Calculated properties

According to r²SCAN, WC in P-6m2 (WC-type structure, in tension along [10-10], other stresses relaxed) has a d(W–C) of the most stretched bond at tensile strain ε = 0% of 2.199 Å, a d(W–C) of the most stretched bond at tensile strain ε = 1% of 2.208 Å, a d(W–C) of the most stretched bond at tensile strain ε = 2.5% of 2.222 Å, a d(W–C) of the most stretched bond at tensile strain ε = 5% of 2.248 Å, a d(W–C) of the most stretched bond at tensile strain ε = 7.5% of 2.278 Å and a d(W–C) of the most stretched bond at tensile strain ε = 10% of 2.310 Å.